DFT results

With HSE06@PBE, we obtain for BF2NaO3Zn2 (R32, rhombohedral) (pressure: 5 GPa) a calculated smallest direct gap of 5.561 eV.